* (111)-oriented AlCu2Sc surface (space group Fm-3m): r2SCAN surface energy 1.7 J/m2